According to PBE+U, CaMnO$_6$SrTi (space group Pmmm, #47) (+1.5% biaxial strain parallel to (001)) has a magnetization M of 0.32 μB/atom.